Simulation summary

At the HSE06 level, the (N_O + Li_i) complex in quartz (silica) (No. 154) (charge -1, spin 1/2, about C1 symmetry, nucleus: O with 2 Si at 1.61 to 1.63 Å, 3.29 Å from the atom with the most spin) (remark: this charge is never the stable one) shows a principal ¹⁷O hyperfine value (smallest in size) of -14.5 MHz, a principal ¹⁷O hyperfine value (middle in size) of -14.6 MHz, a principal ¹⁷O hyperfine value (largest in size) of -21.3 MHz and a core-polarization part of the isotropic ¹⁷O hyperfine coupling of 1.28 MHz.
At the HSE06 level, Cd_Ti in tetragonal STO (No. 140) (charge -1, spin 1/2, about C1 symmetry, nucleus: O with 1 Ti at 1.81 Å, 1 Cd at 2.14 Å and 4 Sr at 2.58 to 3.04 Å, 5.01 Å from the atom with the most spin) (remark: this charge is never the stable one; some of the distortion may be the host's own) shows a principal ¹⁷O hyperfine value (smallest in size) of -1.91 MHz, a principal ¹⁷O hyperfine value (middle in size) of -1.99 MHz, a principal ¹⁷O hyperfine value (largest in size) of -8.35 MHz and a core-polarization part of the isotropic ¹⁷O hyperfine coupling of 1.73 MHz.
At the HSE06 level, Co_Ti in rutile titanium dioxide (charge 0, spin 1/2, about C1 symmetry, nucleus: O with 3 Ti at 1.94 to 1.96 Å, 4.05 Å from the atom with the most spin) (remark: a lower, rearranged state exists) shows a principal ¹⁷O hyperfine value (smallest in size) of 0.16 MHz, a principal ¹⁷O hyperfine value (middle in size) of 0.16 MHz, a principal ¹⁷O hyperfine value (largest in size) of -1.64 MHz and a core-polarization part of the isotropic ¹⁷O hyperfine coupling of 0.38 MHz.
According to HSE06, the (Hf_Al + Mg_Al) complex in corundum (aluminum oxide) (charge -1, spin 1/2, about C3 symmetry, nucleus: O with 3 Al at 1.83 to 1.96 Å and 1 Hf at 2.05 Å, 2.05 Å from the atom with the most spin, mean of 3 alike) has a principal ¹⁷O hyperfine value (smallest in size) of 4.71 MHz, a principal ¹⁷O hyperfine value (middle in size) of 4.79 MHz, a principal ¹⁷O hyperfine value (largest in size) of -5.06 MHz and a core-polarization part of the isotropic ¹⁷O hyperfine coupling of 1.48 MHz.
At the HSE06 level, Fe_Ge in tetragonal germania (charge -1, spin 5/2, about D2h symmetry, nucleus: O with 3 Ge at 1.87 to 1.90 Å, 4.44 Å from the atom with the most spin, mean of 8 alike) shows a principal ¹⁷O hyperfine value (smallest in size) of -0.13 MHz, a principal ¹⁷O hyperfine value (middle in size) of -0.15 MHz, a principal ¹⁷O hyperfine value (largest in size) of -0.85 MHz and a core-polarization part of the isotropic ¹⁷O hyperfine coupling of 0.09 MHz.
At the HSE06 level, the (N_O + Li_i) complex in m-hafnia (charge +1, spin 1/2, on the O site with 3 Hf at a mean 2.08 Å, about C1 symmetry, nucleus: O with 3 Hf at 2.05 to 2.14 Å, 2.81 Å from the atom with the most spin) (remark: this charge is never the stable one) shows a principal ¹⁷O hyperfine value (smallest in size) of -3.24 MHz, a principal ¹⁷O hyperfine value (middle in size) of -3.44 MHz, a principal ¹⁷O hyperfine value (largest in size) of -19.4 MHz and a core-polarization part of the isotropic ¹⁷O hyperfine coupling of 4.31 MHz.
According to HSE06, the (F_O + Y_Hf) complex in hafnium silicate (No. 141) (charge +1, spin 1/2, about Cs symmetry, nucleus: O with 1 Si at 1.60 Å and 2 Hf at 2.14 to 2.30 Å, 2.66 Å from the atom with the most spin, mean of 2 alike) has a principal ¹⁷O hyperfine value (smallest in size) of 6.96 MHz, a principal ¹⁷O hyperfine value (middle in size) of 7.19 MHz, a principal ¹⁷O hyperfine value (largest in size) of -24.4 MHz and a core-polarization part of the isotropic ¹⁷O hyperfine coupling of 8.66 MHz.
At the HSE06 level, the (C_O + Ti_Hf) complex in HZO (No. 7) (polar orthorhombic phase, Hf and Zr in alternate (001) planes, charge -1, spin 1/2, on the O site with 2 Hf and 1 Zr at a mean 2.11 Å, about C1 symmetry, nucleus: O with 2 Zr at 2.03 to 2.15 Å and 1 Hf at 2.11 Å, 2.93 Å from the atom with the most spin) (remark: this charge is never the stable one) shows a principal ¹⁷O hyperfine value (smallest in size) of -5.91 MHz, a principal ¹⁷O hyperfine value (middle in size) of -5.94 MHz, a principal ¹⁷O hyperfine value (largest in size) of -14.1 MHz and a core-polarization part of the isotropic ¹⁷O hyperfine coupling of 2.02 MHz.
At the HSE06 level, the (Ge_Zr + v_O) complex in monoclinic zirconium dioxide (charge -1, spin 1/2, on the O site with 3 Zr at a mean 2.09 Å, about C1 symmetry, nucleus: O with 3 Zr at 2.08 to 2.16 Å, 2.97 Å from the atom with the most spin) shows a principal ¹⁷O hyperfine value (smallest in size) of -7.20 MHz, a principal ¹⁷O hyperfine value (middle in size) of -7.25 MHz, a principal ¹⁷O hyperfine value (largest in size) of -10.9 MHz and a core-polarization part of the isotropic ¹⁷O hyperfine coupling of 0.68 MHz.
According to HSE06, a vacancy of O next to a vacancy of Si in ZrSiO4 (I41/amd) (charge -1, spin 1/2, about C1 symmetry, nucleus: O with 2 Zr at 2.07 to 2.15 Å and 1 O at 2.23 Å, with the most spin) (remark: this charge is never the stable one) has a principal ¹⁷O hyperfine value (smallest in size) of 70.5 MHz, a principal ¹⁷O hyperfine value (middle in size) of 72.5 MHz, a principal ¹⁷O hyperfine value (largest in size) of -318 MHz and a core-polarization part of the isotropic ¹⁷O hyperfine coupling of 112 MHz.
At the HSE06 level, Nb_Mg in magnesium oxide (charge +1, spin 1, about D4h symmetry, nucleus: O with 6 Mg at 2.07 to 2.11 Å, 4.71 Å from the atom with the most spin, mean of 8 alike) shows a principal ¹⁷O hyperfine value (smallest in size) of -0.18 MHz, a principal ¹⁷O hyperfine value (middle in size) of -0.20 MHz, a principal ¹⁷O hyperfine value (largest in size) of -0.61 MHz and a core-polarization part of the isotropic ¹⁷O hyperfine coupling of 0.03 MHz.
According to HSE06, Au_Ga in monoclinic gallium(III) oxide (charge -1, spin 1/2, on the Ga site with 6 O at a mean 2.00 Å, about C1 symmetry, nucleus: O with 3 Ga at 1.85 to 2.08 Å and 1 Au at 2.17 Å, 2.17 Å from the atom with the most spin) has a principal ¹⁷O hyperfine value (smallest in size) of -45.0 MHz, a principal ¹⁷O hyperfine value (middle in size) of -45.1 MHz, a principal ¹⁷O hyperfine value (largest in size) of -98.4 MHz and a core-polarization part of the isotropic ¹⁷O hyperfine coupling of 14.5 MHz.
According to HSE06, the (Hf_La + Hf_La) complex in hexagonal lanthana (charge +1, spin 1/2, about C1 symmetry, nucleus: O with 1 Hf at 2.05 Å and 3 La at 2.39 to 2.46 Å, 2.05 Å from the atom with the most spin, mean of 2 alike) (remark: this charge is never the stable one) has a principal ¹⁷O hyperfine value (smallest in size) of 0.17 MHz, a principal ¹⁷O hyperfine value (middle in size) of 0.32 MHz, a principal ¹⁷O hyperfine value (largest in size) of -13.1 MHz and a core-polarization part of the isotropic ¹⁷O hyperfine coupling of 3.21 MHz.
According to HSE06, the (N_O + Zn_In) complex in bixbyite indium(III) oxide (No. 206) (charge +1, spin 1/2, on the In site with 6 O at a mean 2.19 Å, about C1 symmetry, nucleus: O with 4 In at 2.14 to 2.24 Å, 2.73 Å from the atom with the most spin) has a principal ¹⁷O hyperfine value (smallest in size) of -9.86 MHz, a principal ¹⁷O hyperfine value (middle in size) of -10.4 MHz, a principal ¹⁷O hyperfine value (largest in size) of -28.2 MHz and a core-polarization part of the isotropic ¹⁷O hyperfine coupling of 4.55 MHz.
According to HSE06, Bi_Zn in zinc oxide (charge +2, spin 1/2, about C3v symmetry, nucleus: O with 3 Zn at 2.06 to 2.07 Å and 1 Bi at 2.11 Å, 3.38 Å from the atom with the most spin) has a principal ¹⁷O hyperfine value (smallest in size) of -32.2 MHz, a principal ¹⁷O hyperfine value (middle in size) of -32.2 MHz, a principal ¹⁷O hyperfine value (largest in size) of -118 MHz and a core-polarization part of the isotropic ¹⁷O hyperfine coupling of 23.2 MHz.
According to HSE06, Os on Sn's site in rutile SnO2 (P42/mnm) (charge +3, spin 1/2, about D2h symmetry, nucleus: O with 3 Sn at 2.05 to 2.08 Å, 3.61 Å from the atom with the most spin, mean of 4 alike) has a principal ¹⁷O hyperfine value (smallest in size) of 0.02 MHz, a principal ¹⁷O hyperfine value (middle in size) of -0.26 MHz, a principal ¹⁷O hyperfine value (largest in size) of -2.62 MHz and a core-polarization part of the isotropic ¹⁷O hyperfine coupling of 0.38 MHz.